DFT results

Hf(OMe)4 adsorbed on α-cristobalite SiO2(101) with 2.4 OSiMe3 and 2.4 OH per nm², coverage 0.61 per nm², intact | RPBE-D3//r2SCAN+rVV10 (remark: not checked against measurements; one of several forms of this termination; counts from the monomer, though the vapour can be largely dimers) | adsorption energy (negative if bound) -0.87 eV
NH3(ads) on Ru(0001) | r2SCAN+rVV10//rev-vdW-DF2 (remark: the same calculation in rev-vdW-DF2 missed its lab check) | adsorption energy E_ads (negative = bound) -1.30 eV
F adatom on clean rutile TiO2(110), θ = 0.87 nm⁻² | r2SCAN+rVV10 (remark: not checked against measurements; a self-trapped state could be lower; the gap nearly closes, so it's sensitive to the cell and method; depends on the slab's thickness) | adsorption energy (negative if bound) -2.51 eV | binding energy relative to ½ F2 (negative = more stable than ½ F2) -1.65 eV
HCl adsorbed on bare zinc-blende ZnS(110), coverage 0.82 per nm², intact | ωB97M-V//r2SCAN+rVV10 (remark: the same calculation in r2SCAN+rVV10 missed its lab check) | adsorption energy (negative if bound) -0.49 eV
adsorbed B2H6 on an isolated S-deficient MoS2 monolayer, one out of every 16 upper-face S atoms being absent, intact molecule, surface coverage 0.72 nm^-2 | HSE06-D3//r2SCAN+rVV10 (remark: not checked against measurements) | adsorption energy (negative if bound) -0.39 eV
SiCl4 adsorbed on a free monolayer of h-BN, coverage 0.74 per nm², intact | RPBE-D3//r2SCAN+rVV10 (remark: not checked against measurements) | adsorption energy (negative if bound) -0.34 eV
Hf(NEtMe)4 adsorbed on Si(111), with one H on each top Si atom, intact molecule, surface coverage 0.65 nm^-2 | r2SCAN+rVV10 (remark: not checked against measurements) | adsorption energy (negative if bound) -0.62 eV
atomic O adsorbed on W(110), with half a layer of O in threefold hollows (2×1), θ = 0.88 nm⁻² | RPBE (remark: not checked against measurements; a bond of the surface opens) | adsorption energy (negative if bound) -6.30 eV | binding energy relative to ½ O2 (negative = more stable than ½ O2) -3.40 eV
TiN(111) with 1 ML NH on the next N sites and adsorbed SnCl4, intact molecule, surface coverage 1.08 nm^-2 | r2SCAN+rVV10 (remark: not checked against measurements; an idealized termination; at best metastable, as a reacted form is lower in r2SCAN+rVV10) | adsorption energy (negative if bound) -1.48 eV
SiH3OCH(CH3)2 on Si-terminated C54-TiSi2(111) | r2SCAN+rVV10//rev-vdW-DF2 (remark: the same calculation in rev-vdW-DF2 missed its lab check) | adsorption energy E_ads (negative = bound) -0.75 eV | energy of formation from CH4(g), H2O(g), SiH4(g) and H2(g) 0.92 eV
NF3/a-HfO2 with 6.7 surface OH groups per nm², intact molecule, surface coverage 0.84 nm^-2 | HSE06-D3//r2SCAN+rVV10 (remark: not checked against measurements; one small patch, and a learned potential made the glass) | adsorption energy (negative if bound) -0.35 eV
EtOH adsorbed on bare monoclinic ZrO2(-111), intact molecule, surface coverage 0.75 nm^-2 | r2SCAN+rVV10 | adsorption energy (negative if bound) -1.50 eV
SiMe3(NMe2) adsorbed on Ge(100)-(2×1), with one OH and one H on each dimer, and every OH on the same side of the row, coverage 0.78 per nm², intact | r2SCAN+rVV10 (remark: not checked against measurements) | adsorption energy (negative if bound) -0.84 eV
Al(iBu)3 adsorbed on hydroxylated α-Al2O3(0001), with 15.3 bridging OH per nm², coverage 0.73 per nm², intact | ωB97M-V//r2SCAN+rVV10 (remark: not checked against measurements) | adsorption energy (negative if bound) -1.93 eV
SiMe3Cl adsorbed on GaN(0001), with NH2 on three in four of the top Ga atoms and NH3 on the rest, intact molecule, surface coverage 0.95 nm^-2 | RPBE-D3//r2SCAN+rVV10 (remark: not checked against measurements; the slab has an unscreened polarization field) | adsorption energy (negative if bound) -0.42 eV
SiMe3F adsorbed on Si0.5Ge0.5(100)-(2×1), with one H on each dimer atom, intact molecule, surface coverage 0.82 nm^-2 | HSE06-D3//r2SCAN+rVV10 (remark: not checked against measurements; one random arrangement of the alloy) | adsorption energy (negative if bound) -0.45 eV
CH3CH(CH3)CH3* on mixed Ru/Si-terminated RuSi(110) (CsCl structure) | RPBE//rev-vdW-DF2 (remark: the same calculation in rev-vdW-DF2 missed its lab check) | adsorption energy E_ads (negative = bound) 0.24 eV | E_f (vs. CH4(g), H2(g)) 2.61 eV
Mo(CO)6 on amorphous Si3N4 bearing NH2 and NH at 4.3 and 4.3 per nm², respectively, intact molecule, surface coverage 0.86 nm^-2 | HSE06-D3//r2SCAN+rVV10 (remark: not checked against measurements; one small patch, and a learned potential made the glass; the surface is metastable, as it has a lower form; at best metastable, as a reacted form is lower in r2SCAN+rVV10) | adsorption energy (negative if bound) -0.67 eV
AlH2I adsorbed on Cu(111) | r2SCAN+rVV10//rev-vdW-DF2 (remark: the same calculation in rev-vdW-DF2 missed its lab check) | adsorption energy E_ads (negative = bound) -2.47 eV | formation energy referenced to solid Al and gas-phase HI and H2 -2.46 eV
MeOH adsorbed on hydroxylated bixbyite In2O3(111), with 3.4 bridging OH per nm², intact molecule, surface coverage 0.56 nm^-2 | HSE06-D3//r2SCAN+rVV10 (remark: not checked against measurements) | adsorption energy (negative if bound) -1.15 eV
TiCl4(ads) on bare β-phase Ga2O3(010), intact molecule, surface coverage 0.73 nm^-2 | r2SCAN+rVV10 (remark: not checked against measurements; partly dissociated, with a bond stretched by over 18%; the surface is metastable, as it has a lower form; a bond of the surface opens) | adsorption energy (negative if bound) -3.40 eV
HF adsorbed on Ir(211) precovered with 14.6 F per nm², 1.09 nm² cell | optB88-vdW//rev-vdW-DF2 (remark: the same calculation in rev-vdW-DF2 missed its lab check on clean surfaces; an adsorbed state may be short-lived; the layer has a lower arrangement that the search missed) | adsorption energy E_ads (negative = bound) -0.26 eV | coverage-induced change in adsorption energy from the clean surface (positive if weaker) 0.03 eV
AlCl3 adsorbed at the bare (100) facet of TiC, intact molecule, surface coverage 0.82 nm^-2 | rev-vdW-DF2 (remark: the same calculation in r2SCAN+rVV10 missed its lab check; counts from the monomer, though the vapour can be largely dimers) | adsorption energy (negative if bound) -2.33 eV
CH3Cl(ads) on Rh(111) | rev-vdW-DF2 (remark: this method missed its lab check) | adsorption energy E_ads (negative = bound) -0.60 eV | formation energy E_f with respect to gaseous CH4, HCl and H2 0.25 eV
SiHBr3(ads) on Mo(110) | RPBE//rev-vdW-DF2 (remark: the same calculation in rev-vdW-DF2 missed its lab check; some starts fell apart, so it may be short-lived) | adsorption energy E_ads (negative = bound) 0.32 eV | formation energy E_f with respect to gaseous HBr, SiH4 and H2 -1.73 eV
HCl adsorbed on bare GaSb(110), coverage 0.63 per nm², intact | RPBE-D3//r2SCAN+rVV10 (remark: the same calculation in r2SCAN+rVV10 missed its lab check) | adsorption energy (negative if bound) -0.35 eV
RuCp2 adsorbed on bare cubic TaN(100), distorted, coverage 0.65 per nm², intact | rev-vdW-DF2 (remark: the same calculation in r2SCAN+rVV10 missed its lab check; the thin slab distorts; the surface is metastable, as it has a lower form) | adsorption energy (negative if bound) -0.66 eV
Al(acac)Cl2 fragment (acac = acetylacetonate) on the Al/Co-terminated CoAl(110) surface, acac: acetylacetonate | RPBE//rev-vdW-DF2 (remark: the same calculation in rev-vdW-DF2 missed its lab check) | adsorption energy E_ads (negative = bound) 0.28 eV | formation energy (reference states: Al(s), CH4(g), H2O(g), HCl(g), H2(g)) 2.52 eV
SiCl4 on 1 ML H-capped 4H-SiC(0001) (one H atop each top Si), intact molecule, surface coverage 1.02 nm^-2 | ωB97M-V//r2SCAN+rVV10 (remark: not checked against measurements) | adsorption energy (negative if bound) -0.36 eV
AlMe3 adsorbed on fluorinated wurtzite ZnO(0001), with 5.6 bridging F per nm², intact molecule, surface coverage 0.92 nm^-2 | r2SCAN+rVV10 (remark: not checked against measurements; the slab has an unscreened polarization field; counts from the monomer, though the vapour can be largely dimers; at best metastable, as a reacted form is lower in r2SCAN+rVV10; a bond of the surface opens) | adsorption energy (negative if bound) -2.03 eV
atomic I adsorbed on Si-terminated Mo3Si(110) precovered with 8.9 Si per nm², 1.35 nm² of surface per periodic cell | rev-vdW-DF2 (remark: this method missed its lab check on clean surfaces) | adsorption energy E_ads (negative = bound) -2.49 eV | coverage-induced change in adsorption energy from the clean surface (positive if weaker) 0.07 eV
adsorbed I2 on Si-terminated NbSi2(10-12) | RPBE//rev-vdW-DF2 (remark: the same calculation in rev-vdW-DF2 missed its lab check; some starts fell apart, so it may be short-lived) | adsorption energy E_ads (negative = bound) -0.29 eV | E_f (vs. HI(g), H2(g)) -0.21 eV